RuAl (Pm-3m), adsorbed Cl* on the (110) facet, (5 4 -1) vicinal slab, no reconstruction, steps ∥ [1-11], terraces 10.9 Å across, 1 Cl/10.3 Å of step, mid-terrace adsorption with 1-fold bonding to terrace Al
functional: PBEsol
Δz above the unrelaxed top layer of the terrace: 2.20 Å
d_min(Cl-Al): 2.22 Å